With r2SCAN meta-GGA, we obtain for an interstitial Ir atom in monoclinic HfO<sub>2</sub> (space group P2<sub>1</sub>/c) (in its lowest form at each charge) (remark: not checked against measurements) a relaxation volume (charge +2, Fermi level at the valence band top) of 10.6 Å³ and a relaxation volume (charge +2, Fermi level at the conduction band bottom) of 12.3 Å³.